Q: What does r2SCAN molecular dynamics give for one impact of a neutral 15 eV Ar atom on bare Mo(110) (incident along the normal, aimed at a point 0.1 Å from the middle of the widest gap between the top atoms, on a line that passes 1.56 Å from Mo at the top and 1.72 Å from Mo at the top, slab at 0 K, depths below the host's highest atom, negative above it) (remark: one trajectory, not a mean)?
A: The E_kin,proj(t = 1.3 fs) is 15.03 eV, the E_kin,proj(t = 8.9 fs) is 14.99 eV, the E_kin,proj(t = 16.6 fs) is 14.63 eV, the E_kin,proj(t = 24.4 fs) is 13.48 eV, the E_kin,proj(t = 32.9 fs) is 9.86 eV and the E_kin,proj(t = 41.6 fs) is 3.34 eV.

Task: estimate the r2SCAN result for an O atom (bonded to 3 Ga; 2.44 Å from the defect) at an O vacancy holding one H (charge +1; as H on metal; the missing O was bonded to 1 In, 1 Ga and 1 Zn; nearest metals Ga at 1.7 Å, Zn at 2.0 Å, In at 2.3 Å, Ga at 2.8 Å and Ga at 3.3 Å) in a-InGaZnO4 (low density, 5.53 g/cc) (remark: not checked against measurements; a learned potential made the glass; includes a lasting rearrangement of the glass; without the cell's charged background, about 0.2 eV higher per unit of positive charge; with the core hole its sign may differ).
Answer: initial-state O 1s binding energy relative to the average for oxygen in the defect-free film 1.26 eV and initial-state contribution to the O 1s binding energy shift, referenced to the same atom with no defect present 0.40 eV

Q: What does r2SCAN+rVV10 give for an inhibitor layer of 2,2,6,6-tetramethyl-3,5-heptanedione (enol) (bound by Hthd + OH* → C11H19O2* + H2O) on amorphous HfO2 film surface with an areal OH density of 6.7/nm² (1.19 nm² cell) (remark: this method missed its lab check on layers' densities and losses; one patch of a glass that a learned potential made)?
A: The reaction energy per added molecule from 0 to 0.8 per nm² is -0.89 eV, the reaction energy per added molecule from 0.8 to 1.7 per nm² is -0.82 eV and the reaction energy per added molecule from 1.7 to 2.5 per nm² is 2.05 eV.

Task: estimate the r2SCAN-D4/SMD//B3LYP-D4 result for the reaction in water of the OH⁻ anion with the silicon nitride model compound SiF3-NHSiH3 to break the Si–N bond (3 further explicit waters, etchant at 1 mol/L, associative path) (remark: this method missed its lab check; in ωB97M-V/SMD it lies below a neighboring minimum, so is no barrier from that side).
Answer: G(TS3, H transfer) − G(isolated reactants) at 25 °C -32.6 kJ mol⁻¹